Computed values

LAK on r²SCAN geometries gives an O atom (bonded to 2 Ga; to 3 Ga without the defect; 1.61 Å from the defect) at interstitial H (charge +1; as a hydroxyl; nearest metals Ga at 2.3 Å, Ga at 2.4 Å, Ga at 2.5 Å, Ga at 2.6 Å and Ga at 3.4 Å) in amorphous Ga-Zn-O with Ga:Zn = 5:1 (remark: such values missed their lab check; a learned potential made the glass; includes a lasting rearrangement of the glass) a quadrupole coupling C_Q of ¹⁷O of -4.59 MHz.
LAK on r²SCAN geometries predicts that an O atom (bonded to 1 In and 2 Ga; 3.34 Å from the defect) at an O vacancy (charge 0; the missing O was bonded to 3 Ga; nearest metals Ga at 1.5 Å, Ga at 1.8 Å, Ga at 2.4 Å, Ga at 2.9 Å and In at 3.6 Å) in amorphous In-Ga-O with In:Ga = 1:5 (remark: such values missed their lab check; a learned potential made the glass) has a quadrupole coupling C_Q of ¹⁷O of 4.85 MHz.
r2SCAN predicts that an O atom (bonded to 2 In and 2 Zn; 3.13 Å from the defect) at an O vacancy holding one H (charge +1; as H on metal; the missing O was bonded to 2 In and 1 Zn; nearest metals Zn at 2.0 Å, In at 2.1 Å, In at 2.5 Å, Zn at 2.8 Å and Zn at 3.2 Å) in amorphous In-Zn oxide (In:Zn = 1:5) (remark: such values missed their lab check; a learned potential made the glass) has a quadrupole coupling C_Q of ¹⁷O of 4.58 MHz and a field-gradient asymmetry η of 0.59.
r2SCAN predicts that an O atom (bonded to 2 Ga and 1 Zn; 3.98 Å from the defect) at an O vacancy holding one H (charge -1; as H on metal; the missing O was bonded to 1 Ga and 3 Zn; nearest metals Zn at 1.7 Å, Ga at 1.7 Å, Zn at 1.8 Å, Zn at 2.1 Å and Zn at 3.7 Å) in amorphous Ga-Zn-O with Ga:Zn = 1:1 (remark: such values missed their lab check; a learned potential made the glass; it may ionize in a larger cell; metals trap two of the electrons) has a quadrupole coupling C_Q of ¹⁷O of 5.34 MHz and a field-gradient asymmetry η of 0.32.